| Formula | System | Method | Remark | Result |
|---|---|---|---|---|
| cubic BN | Cr dopant on a B site, in its lowest form at each charge | r2SCAN meta-GGA | not checked against measurements | lowest principal value of the elastic dipole (positive if it expands the crystal) (charge 0) 20.7 eV; middle principal value of the elastic dipole (positive if it expands the crystal) (charge 0) 22.1 eV; highest principal value of the elastic dipole (positive if it expands the crystal) (charge 0) 33.5 eV |
| reaction Ru(acac)2(CO)2* → Ru(CH3C(O)CHC(CH2)O)(acac)(CO)2* + H* on Ru(0001) precovered with 15.7 Si per nm² | 1.59 nm² cell, acac: acetylacetonate | harmonic transition-state theory on rev-vdW-DF2 | this method missed its lab check on clean surfaces' barriers; the search may have missed a lower arrangement of the layer; the barrier may be too low, as DFT didn't follow the whole path | log10 of the forward rate constant in s⁻¹ (200 °C) 6.8; log10 of the forward rate constant in s⁻¹ (300 °C) 7.6; log10 of the forward rate constant in s⁻¹ (400 °C) 8.2; log10 of the reaction probability per collision from the gas (300 °C) -4.0 |
| aqueous conversion of [Al(C6H6NO6)(H2O)2] (octahedral, singlet, ligand bound by 1 amine N and 3 carboxyl O) to [Al(C6H6NO6)(H2O)] (trigonal bipyramidal, singlet, ligand bound by 1 amine N and 3 carboxyl O) | balanced by liquid water; ligand, in any protonation state: nitrilotriacetate | PBE0-D3(BJ)/SMD//B3LYP-D4 with no outer waters | not checked against measurements | standard Gibbs energy change at 25 °C 13.1 kJ/mol |
| reaction Al(acac)I* → Al(acac)* + I* on Al-terminated θ-CuAl2(001) | acac: acetylacetonate | harmonic transition-state theory on RPBE//rev-vdW-DF2 | the surface itself rearranges | log10 of the forward rate constant in s⁻¹ (200 °C) 5.3; log10 of the forward rate constant in s⁻¹ (300 °C) 6.8; log10 of the forward rate constant in s⁻¹ (400 °C) 7.9; log10 of the backward rate constant in s⁻¹ (300 °C, per site at unit coverages) 13.1 |
| shorted capacitor of monoclinic (P21/c) HfO2 (001) between Si-ended CoSi2(001) electrodes | 8 cation planes thick, clamped to the polar phase's lattice, twofold axis a along the polar phase's long axis, fluorite-type CoSi2 strained to fit the film, abrupt single-domain model | LDA on r2SCAN+rVV10 geometries | not checked against measurements; the electrode is strained by up to 5.6% | energy relative to the same capacitor with a polar film -22 meV per formula unit; part of the energy relative to the polar capacitor that comes from the two interfaces and the field 0.23 J/m² |
| amorphous SiO₂ surface with 4.1 OH groups per nm² | band of the Si-O stretch of OH bonded to Si (mixed with the motion of the slab's own bonds; one mode per cell) at the reacting site after the step O-H* + (O)2HfCl2* → (O)3HfCl* + HCl (earlier: HfCl4 binds at O-H and loses Cl as HCl, then the grafted group loses Cl as HCl to another O-H), 1.5 nm² cell | rev-vdW-DF2 | not checked against measurements; one small patch, and a learned potential made the glass; the product may have lower forms | infrared intensity (per cell, field normal to the surface) 19 km/mol |
| rock salt Al0.83Sc0.17N with O on 6.25% of the anion sites and compensating vacancies on 2.08% of the cation sites | stress-free, one quasi-random Al39Sc8N45O3 cell | r2SCAN+rVV10 | this method missed its lab check | energy relative to the wurtzite phase 186.5 meV per formula unit |
| monoclinic HfO₂ | native O interstitial, net spin 0 μB at charge +2 and 1 μB at charge +1 | r2SCAN + one-dimensional multiphonon theory with HSE06 coupling | one charge would lose its carrier to a band; from an extrapolated curve; other routes probably dominate; such values missed their lab check badly, and real capture can be far faster | direct multiphonon capture cross-section at 300 K (electron capture at charge +2) 4.7e-15 cm² |